| crystal | symmetry | method | result |
|---|---|---|---|
| BeAu2SiTe4 | I-4 | r²SCAN+rVV10 | formation energy -0.09 eV per atom |
| monoclinic CuMgGaSe3 | Cm | DD-r²SCANH with spin-orbit coupling | computed band gap 1.52 eV |